Simulation summary

crystal, system, theory, remark, thermochemical threshold energy at 0 K [eV]
the gas-phase ion-pair formation e⁻ + ZrF(NMe2)2 → Zr(NMe2)2⁺ + F⁻ + e⁻, -, PBE0-D3(BJ)//ωB97X-D3(BJ), not checked against measurements, 9.02
reaction MoF3Cl3(g) + e⁻ → MoF2Cl3⁻(g) + F(g), -, ωB97M-V//ωB97X-D3(BJ), "not checked against measurements; unsure, as CCSD(T) disagrees", -1.36
the gas-phase dissociative electron attachment e⁻ + AcOMe → CH3CO⁻ + OCH3, parent molecule: methyl acetate, CCSD(T)//ωB97X-D3(BJ), not checked against measurements, 3.84
gas-phase dissociative electron attachment e⁻ + Ru(acac)2(CO)2 → Ru(acac)2(CO)⁻ + CO, acac: acetylacetonato, PBE0-D3(BJ)//ωB97X-D3(BJ), not checked against measurements, 0.73
"dissociative (e,2e) ionization of gas-phase Ru(PF3)2 to PF3⁺ and neutral Ru(PF3)", -, PBE0-D3(BJ)//ωB97X-D3(BJ), not checked against measurements; a ground state's spin is unsure, 12.91
the gas-phase dissociative ionization e⁻ + Cd(OH) → Cd + OH⁺ + 2 e⁻, -, r²SCAN-D4//ωB97X-D3(BJ), not checked against measurements, 14.50
electron-impact ion-pair formation from gas-phase Ni(NH3) giving NH3⁺ + Ni⁻, -, ωB97M-V//ωB97X-D3(BJ), not checked against measurements; a ground state's spin is unsure; spin-contaminated, 9.77
dissociative electron attachment to gas-phase W(PF3)3 producing W(PF3)2⁻ and PF3, -, ωB97M-V//ωB97X-D3(BJ), not checked against measurements, 0.76
the gas-phase ion-pair formation e⁻ + HfCpH → HfCp⁺ + H⁻ + e⁻, -, r²SCAN-D4//ωB97X-D3(BJ), not checked against measurements; a ground state's spin is unsure; a structure keeps a stray imaginary mode, 8.32
gas-phase negative-ion formation process OsH + e⁻ → H⁻ + Os, -, ωB97M-V//ωB97X-D3(BJ), not checked against measurements, 1.82
gas-phase dissociative electron attachment e⁻ + MgH(OMe) → MgH⁻ + OCH3, -, r²SCAN-D4//ωB97X-D3(BJ), not checked against measurements, 3.16
the gas-phase dissociative ionization e⁻ + SiH3(OtBu) → SiH3 + OtBu⁺ (rearranged) + 2 e⁻, -, ωB97M-V//ωB97X-D3(BJ), not checked against measurements, 10.58
gas-phase EI fragmentation Rh(OAc) + e⁻ → [OAc]⁺ (rearrangement ion) + Rh + 2e⁻, -, CCSD(T)//ωB97X-D3(BJ), not checked against measurements; a ground state's spin is unsure; an atom's spin-orbit lowering may be too small, 11.31
gas-phase ion-pair formation e⁻ + CaMe2 → CaMe⁺ + CH3⁻ + e⁻, -, PBE0-D3(BJ)//ωB97X-D3(BJ), not checked against measurements, 7.57
the gas-phase dissociative electron attachment e⁻ + GaHMeCl → GaHCl + CH3⁻, -, CCSD(T)//ωB97X-D3(BJ), not checked against measurements, 3.18
gas-phase dissociative ionization e⁻ + Rh(hfac)(C2H4)2 → Rh(C2H4)2⁺ + hfac + 2 e⁻, hfac: hexafluoroacetylacetonato, B2GP-PLYP-D3(BJ)//ωB97X-D3(BJ), not checked against measurements; a ground state's spin is unsure, 11.24